Computed values

Within LAK on r²SCAN geometries, a Ga atom (bonded to 5 O; 3.38 Å from the defect) at an O vacancy holding two H (charge +2; as one H on metal and a hydroxyl; the missing O was bonded to 3 Ga; nearest metals Ga at 1.8 Å, Ga at 1.9 Å, Ga at 2.2 Å, Ga at 2.8 Å and Ga at 2.9 Å) in Ga2O3 in the amorphous phase (remark: such values missed their lab check; a learned potential made the glass) is found to have a ⁷¹Ga NMR quadrupolar coupling parameter C_Q of -17.2 MHz.
Within LAK on r²SCAN geometries, a Ga atom (neighbours O at 1.92, 1.97, 2.00, 2.02 and 2.06 Å; H at 1.72 Å; nearest metal Ga at 2.96 Å; 1.72 Å from the defect) at interstitial H (charge -1; as H on metal; nearest metals Ga at 1.7 Å, Zn at 1.8 Å, Ga at 2.5 Å, In at 2.9 Å and In at 3.2 Å) in a-InGaZnO4 model prepared by cooling at 3 K/ps (remark: such values missed their lab check; a learned potential made the glass; usually not the lowest form at this charge) is found to have a ⁷¹Ga NMR quadrupolar coupling parameter C_Q of -7.0 MHz and a quadrupole asymmetry parameter η of 0.52.